First-principles data

Within PBEsol on HSE06 geometries, the Mg_{Hf}–La_{Hf} pair in polar orthorhombic HfO2 in Pca21 (charge 0, spin 1/2, about C1 symmetry, nucleus: Mg with 7 O at 2.00 to 2.46 Å, part of the defect, 2.46 Å from the atom with the most spin) (remark: the electron may be partly the host's own) is found to have a CQ(²⁵Mg) of 8.33 MHz and an atomic spin population (Voronoi partitioning) of -0.001 electrons.